With r2SCAN, we obtain for Ti substituting for Al at the Σ5 (210)[001] symmetric tilt grain boundary in CsCl-type RuAl (one solute atom per 1.19 nm²) (remark: not checked against measurements) a segregation energy from a substitutional site in bulk RuAl (negative if bound) (most stable site) of 0.00 eV.

With r2SCAN, we obtain for Si substituting for Ru at the coincidence interface of RuAl(110) with Si-terminated 3C-SiC(111) (substituting on the most open Ru site, one solute atom per 1.64 nm², matched at 13:20 surface cells, rotated by 16.1°, SiC strained by 0.8% and -1.3%) (remark: not checked against measurements; an idealized interface, with no sites tried inside the SiC; the host has moments that may be an artifact) a segregation energy from a substitutional site in bulk RuAl (negative if bound) of 0.51 eV.

Calculations on substitutional Al on Ru sites at the RuAl(110)/TiN(111) interface (Ti-terminated TiN) (one antisite atom per 1.64 nm², matched at 13:21 surface cells, rotated by 11.3°, TiN strained by 1.7% and -1.2%) with PBEsol (remark: not checked against measurements; an idealized interface, with no sites tried inside the TiN) yield a segregation energy from a substitutional site in bulk RuAl (negative if bound) (most stable site) of -0.16 eV.